Task: estimate the DFT (r2SCAN) result for the (5 1 -1) facet of Zn2AgMg8 (space group C2/m) (outermost layer Zn, subsurface 2 Mg).
Answer: outer atoms move out from slab middle (Zn) -0.41 Å

Task: estimate the DFT (r2SCAN) result for the (1 0 0) facet of Sn3Mn (space group Cmce) (outermost layer 2 Sn, subsurface Mn).
Answer: outer atoms move out from slab middle (Sn) -0.05 Å

Q: What does DFT (r2SCAN) give for the (10-11) facet of CoSn-type PbRh (outermost layer a half layer of Rh, subsurface Pb)?
A: The outer atoms move out from slab middle (Rh) is -0.32 Å.

Q: What does DFT (r2SCAN) give for the (13-1) surface of Ag2Cr2GeS6 (space group C2/m) (ending in 3 S over Ag2Cr2Ge)?
A: The outer atoms move out from slab middle (S) is -0.22 Å.

Task: estimate the DFT (r2SCAN) result for the (1 0 0) facet of molybdenum diphosphide (MoP2) (space group Cmc2_1) (outermost layer a half layer of MoP2, subsurface MoP2).
Answer: outer atoms move out from slab middle (Mo) -0.17 Å and outer atoms move out from slab middle (P) -0.08 Å

Task: estimate the DFT (r2SCAN) result for the (10-10) surface of MgIrAsO6 (space group P-31c) (ending in AsO2 (out of IrAsO4) over IrO2 (out of IrAsO4) and Mg2O4).
Answer: outer atoms move out from slab middle (O) 0.24 Å and outer atoms move out from slab middle (As) -0.39 Å

Q: What does DFT (r2SCAN) give for the (1 0 0) facet of InNi2Sc2 (space group P4/mbm) (outermost layer Sc, subsurface Ni)?
A: The outer atoms move out from slab middle (Sc) is -0.17 Å.

Q: What does DFT (r2SCAN) give for the (0 0 1) facet of PtLa (space group Cmcm) (outermost layer PtLa, subsurface PtLa)?
A: The outer atoms move out from slab middle (La) is -0.06 Å and the outer atoms move out from slab middle (Pt) is -0.18 Å.

Q: What does r2SCAN+rVV10 give for the (0001) surface of 1T-TiS2 (space group P-3m1) (ending in S over Ti)?
A: The outer atoms move out from slab middle (S) is 0.01 Å.

Task: estimate the DFT (r2SCAN) result for the (001) surface of ThPSe (space group P4/nmm) (ending in Se over Th).
Answer: outer atoms move out from slab middle (Se) 0.06 Å

Task: estimate the DFT (r2SCAN) result for the (01-12) facet of Ru3CoY2 (space group R-3m) (outermost layer a half layer of CoRu, subsurface Y).
Answer: outer atoms move out from slab middle (Ru) -0.33 Å and outer atoms move out from slab middle (Co) -0.26 Å

Q: What does DFT (r2SCAN) give for the (0 0 1) facet of tricopper silicide (Cu3Si) (space group Pmmn) (outermost layer 2 Cu, subsurface Si)?
A: The outer atoms move out from slab middle (Cu) is -0.20 Å.

Task: estimate the DFT (r2SCAN) result for the (10-10) facet of CoFeAs (space group P-62m) (outermost layer Fe, subsurface As).
Answer: outer atoms move out from slab middle (Fe) -0.32 Å

Q: What does DFT (r2SCAN) give for the (0 1 0) facet of ZrMnSr2S5 (space group Cmc2_1) (outermost layer a half layer of S, subsurface MnS)?
A: The outer atoms move out from slab middle (S) is -0.05 Å.

Task: estimate the DFT (r2SCAN) result for the (010) surface of Rb3NpO4(OH)2·H2O (space group P21/c) (ending in OH over RbH).
Answer: outer atoms move out from slab middle (H) 0.22 Å and outer atoms move out from slab middle (O) -0.24 Å

Q: What does DFT (r2SCAN) give for the (010) surface of Ba3Si2B6O16 (space group P-1) (ending in Ba over O)?
A: The outer atoms move out from slab middle (Ba) is -0.37 Å.